Calculated properties

According to HSE, a neutral Au monovacancy in AuCuSi (F$\bar{4}$3m, cubic) (24-atom simulation cell, with respect to the elemental phases) (remark: doubtful: it includes the strain energy of another functional's geometry) has a formation enthalpy of 1.41 eV. According to HSE, Sb on the Zn site (next to 4 S) in Zn$_{3}$S$_{2}$Se (P31m, trigonal) (doped with 5.56% antimony) has a calculated largest spacing between adjacent energy levels near the Fermi level of 1.702 eV, a calculated electronic gap between occupied and empty levels of 0.000 eV, a total spin magnetic moment of the cell of 1 μ_B and a highest spin moment of any atom of 0.461 μ_B. According to WC, Ge substituting for Ni in delta-Al3Ni2 (P-3m1) (1 in 12) has an electronic DOS in a window of about ±0.4 eV centered on the Fermi energy of 0.226 states/eV per atom. According to SevenNet-0 (machine-learned potential), Ca$_{3}$Zn$_{9}$InGa$_{2}$ (Fmm2, orthorhombic) has a bulk modulus of 51 GPa. At the GGA-PBEsol level, Zr$_{3}$CoAl$_{3}$Sn$_{2}$ (P$\bar{6}$2m, hexagonal) shows a bulk modulus of 113 GPa. At the HSE level, a neutral Ca-on-Co antisite in Ca2CoTeO6 (P21/c) (40-atom cell) shows a mean radial shift ⟨Δr⟩ of the defect's first neighbours (negative if inward) of 0.092 Å and a maximum change in position of a host atom of 0.128 Å. At the HISS level, a (11$\bar{2}$0)-oriented surface of KIrF$_{6}$ (potassium hexafluoroiridate(V)) (R$\bar{3}$m, rhombohedral) (d$_{slab}$ = 11.4 Å) shows an electron affinity χ of 7.00 eV. At the B3PW91 level, Au on the Ni site in γ-dinickel orthosilicate (1/16 substitution) (remark: doubtful: the moment doesn't fit the electron count, so bands are partly filled on this k-mesh) shows a calculated largest spacing between adjacent energy levels near the Fermi level of 2.478 eV, a calculated electronic gap between occupied and empty levels of 0.000 eV, a total spin magnetic moment of the cell of 29.75 μ_B and a highest spin moment of any atom of 1.693 μ_B. According to vdW-DF-cx, a (110)-oriented surface of MgRuCoSi (F$\bar{4}$3m, cubic) (d$_{slab}$ = 10.3 Å) has an electronic DOS in a window of about ±0.2 eV centered on the Fermi energy of 0.844 states/eV per atom. According to HSE, a (100)-oriented surface of Ta$_{6}$CrRu (I4/mmm, tetragonal) (d$_{slab}$ = 11.2 Å) (remark: doubtful: it includes the strain energy of another functional's geometry) has a γ$_{surf}$ of 3.03 J m-2. At the PET-OMat-S (machine-learned potential) level, a neutral Sc monovacancy in Sc$_{2}$AgGa (Fm$\bar{3}$m, cubic) (32-atom simulation cell, with respect to the elemental phases) shows a formation enthalpy of 1.94 eV. At the HISS level, a (100)-oriented surface of CaMgSb (I4/mmm, tetragonal) (d$_{slab}$ = 6.6 Å) shows a calculated band gap of 0.00 eV.